Within r2SCAN, Cr5RhIr6 [Immm] is found to have a nearest-neighbour Cr–Ir distance of 2.64 angstrom and a nearest-neighbour Rh–Ir distance of 2.68 angstrom.

Within r2SCAN, Ag5ScF8 [I-4, No. 82] is found to have a nearest-neighbour Sc–F distance of 2.10 angstrom and a nearest-neighbour Ag–F distance of 2.35 angstrom.

Cr6NiIr5 [Immm, No. 71] was studied in r2SCAN, where its nearest-neighbour Cr–Ir distance equals 2.59 angstrom and its nearest-neighbour Cr–Ni distance equals 2.63 angstrom.

NiIr3Sb12 [R-3] was studied in r2SCAN+rVV10, where its nearest-neighbour Ni–Sb distance equals 2.58 angstrom and its nearest-neighbour Ir–Sb distance equals 2.62 angstrom.